DFT-PBEsol predicts that a single Cu adatom on Cu(111) with a quarter monolayer of Cl (remark: not checked against measurements; the added element's arrangement is assumed) has an adatom migration barrier for hopping in the most favourable direction of 0.253 eV.